## La4TeSe2S5 (P1)
GAM results
energy of mixing from La4Se3S5 and La4Te3S5 in the P1 structure: 19.15 meV/atom